Compound & Symmetry & System & Theory & Result \\
\hline
MnPd5Si & P4/mmm & +1.2% biaxial strain in the (001) plane & PBEsol & lattice parameter along the a axis 3.938 Å; c lattice constant 6.665 Å; crystallographic density D$_x$ 9.881 g/cm^3; average nearest-neighbor distance 2.517 Å; shortest bond length from Si to its first coordination sphere 2.424 Å; longest Si–neighbour distance in the first coordination sphere 2.424 Å \\
HfNbF6 & Fm-3m & -0.5% biaxial strain in the (111) plane & r2SCAN & lattice parameter along the a axis 8.283 Å; crystallographic density D$_x$ 4.506 g/cm^3; average nearest-neighbor distance 2.026 Å; shortest bond length from F to its first coordination sphere 2.012 Å; longest F–neighbour distance in the first coordination sphere 2.130 Å; strain perpendicular to the (111) plane 1.058 % \\